Calculated properties

[r2SCAN with HSE06 band edges] Mo contact on CdTe(110) (remark: this method failed a lab check: a barrier's change between two contacts on one III–V crystal; this method failed a lab check: a barrier's change between two nitrides or other such compounds on Si or Ge): Schottky barrier Φ_n = -0.01 eV, Schottky barrier Φ_p = 1.25 eV [experiment: Mo on CdTe: Schottky barrier for holes = 0.51 eV (film, back contact of CdTe solar cell, highest value found, J-V-T)]
[a dielectric-dependent hybrid + SOC] β-Al₁.₅In₀.₅O₃–β-Al₀.₅Ga₁.₅O₃ heterointerface on a (001) β-Al₀.₇₅Ga₁.₂₅O₃ substrate: CBO (β-Al₀.₅Ga₁.₅O₃ − β-Al₁.₅In₀.₅O₃) = -0.363 eV, theoretical band gap E_g of β-Al₁.₅In₀.₅O₃ = 6.148 eV, theoretical band gap E_g of β-Al₀.₅Ga₁.₅O₃ = 5.611 eV
[r2SCAN+rVV10 with HSE06 band edges] tetragonal Ag₂BaGeS₄(110)/rhombohedral Al₂O₃(0001): VBO (Ag₂BaGeS₄ − Al₂O₃) = 3.73 eV, CBO (Ag₂BaGeS₄ − Al₂O₃) = -2.84 eV
[r2SCAN+rVV10] P63/mmc Tl(0001) on I-42d CuPN2(100): shortest nearest-neighbour distance across the interface = 2.35 Å, interface dipole potential = -1.59 eV
[r2SCAN+rVV10] hexagonal MoTe₂(0001)/cubic CdSe(110) junction: W_sep = 0.25 J m-2, shortest nearest-neighbour distance across the interface = 3.58 Å, interface dipole potential = -0.23 eV
[r2SCAN with HSE06 band edges] Ir₃Sr electrode on a-HfO₂ (remark: a learned potential made the glass; doubtful): Schottky barrier Φ_p = 4.277 eV
[r2SCAN+rVV10] tetragonal TiAlN₂(001) [rock salt (100)]/monoclinic TaS₃(102̄) junction: W_sep = 0.96 J m-2, shortest nearest-neighbour distance across the interface = 2.38 Å, Φ(TiAlN₂) − Φ(TaS₃) = -2.92 eV
[r2SCAN+rVV10] δ-Ni₂Si(001)/cubic ZrO₂(110) junction (remark: this method failed a lab check: work of separation): W_sep = 2.55 J m-2
[r2SCAN+rVV10 with HSE06 band edges] fcc Pt(111)/rhombohedral GaF₃(0001) interface (remark: this method failed a lab check: a barrier's change between two metals on one substrate): Schottky barrier Φ_n = 3.02 eV, Schottky barrier Φ_p = 4.74 eV
[r2SCAN+rVV10] P63/mmc Ta4AlC3(0001) on Pnma LaYO3(001): shortest nearest-neighbour distance across the interface = 1.78 Å, interface dipole potential = 2.65 eV
[r2SCAN+rVV10] orthorhombic Ru₅Si₃(010)/rhombohedral YOF(0001) junction: shortest nearest-neighbour distance across the interface = 2.30 Å, interface dipole potential = 0.62 eV
[r2SCAN+rVV10 with HSE06 band edges] cubic TiPtSn(110)/cubic SiGe(110): VBO (TiPtSn − SiGe) = -0.41 eV, CBO (TiPtSn − SiGe) = -0.21 eV
[r2SCAN+rVV10 with HSE06 band edges] Co(0001) on BN(0001) (layered boron nitride structure): Schottky barrier Φ_n = 3.15 eV
[DFT-HSE06] Sn in place of Si at the interface of WSi2(110) on Si(111), 1.95×10¹⁴ per cm² (remark: an idealized interface; the same calculation in r2SCAN failed its lab check): change in n-type Schottky barrier height (doped − undoped) = -0.16 eV
[r2SCAN+rVV10 with HSE06 band edges] monolayer Mo₀.₇₅W₀.₂₅S₂ stacked on monolayer WSe₂ (remark: this method failed a lab check: barrier for holes): VBO (WSe₂ − Mo₀.₇₅W₀.₂₅S₂) = 0.901 eV
[r2SCAN+rVV10] orthorhombic Cu₂GeTe₃(010)/orthorhombic BaTiO₃(100) junction: shortest nearest-neighbour distance across the interface = 2.07 Å, interface dipole potential = 2.09 eV